First-principles data

intermetallic Ti3MoCo2 (No. 123) / EAM (force field) / modulus of rigidity (Hill average): 51.56 GPa / E_VRH: 137.5 GPa / C11: 173.8 GPa / C12: 119.3 GPa / C13: 122.9 GPa / C33: 161.6 GPa
La3YNi4O10 (Pm) / DFT (PBEsol) / transverse sound velocity v_t of the polycrystalline aggregate: 3.008 km s⁻¹ / Debye temperature from elastic constants: 432.8 K
Ga2BAs3 (No. 119), (100)-oriented surface, 5.6-Å-thick slab / DFT (r2SCAN) / calculated E_g: 0.00 eV
titanium indium selenide (Ti3In2Se6) (No. 12), (010)-oriented surface, 16.0-Å-thick slab / GAM / WF: 4.12 eV